At the transition-state theory on rev-vdW-DF2//r2SCAN+rVV10 level, the etch step (*Si)2(*SiH)Si(OH) + H2O(g) → (*Si)(*SiH)Si(OH)2 + *SiH (H2O breaking the Si-Si back bond) on Si(100) 2×1 with each dimer OH-capped on one atom and H-capped on the other, the OH-capped atoms all on the same side of the row (surface area of 1.18 nm² per cell) (remark: r2SCAN+rVV10 missed its lab check on barriers) shows a log10 of the rate of crossing the barrier in s⁻¹ (from the gas at 1 Torr, per free site, 25 °C) of -13.7, a log10 of the rate of crossing the barrier in s⁻¹ (from the gas at 1 Torr, per free site, 250 °C) of -7.1, a log10 of the rate of crossing the barrier in s⁻¹ (from the gas at 1 Torr, per free site, 600 °C) of -3.4, a log10 of the rate constant of crossing the barrier in s⁻¹ (from the adsorbed state, 25 °C) of -13.0, a log10 of the rate constant of crossing the barrier in s⁻¹ (from the adsorbed state, 250 °C) of -2.1 and a log10 of the rate constant of crossing the barrier in s⁻¹ (from the adsorbed state, 600 °C) of 3.6.
At the transition-state theory on HSE06-D3(BJ)//r2SCAN+rVV10 with a ωB97M-V cluster correction level, the etch step (*O)2SiF2 + HCl(g) → (*O)SiClF2 + *OH (HCl breaking the Si-O back bond) on fluorine-terminated (0001) surface of α-quartz SiO<sub>2</sub> (9.7 F atoms per nm²) (simulation cell of 1.44 nm²) (remark: r2SCAN+rVV10 missed its lab check on barriers) shows a log10 of the rate of crossing the barrier in s⁻¹ (from the gas at 1 Torr, per free site, 25 °C) of -21.8, a log10 of the rate of crossing the barrier in s⁻¹ (from the gas at 1 Torr, per free site, 250 °C) of -11.5, a log10 of the rate of crossing the barrier in s⁻¹ (from the gas at 1 Torr, per free site, 600 °C) of -5.9, a log10 of the rate constant of crossing the barrier in s⁻¹ (from the adsorbed state, 25 °C) of -15.9 and a log10 of the rate constant of crossing the barrier in s⁻¹ (from the adsorbed state, 250 °C) of -4.5.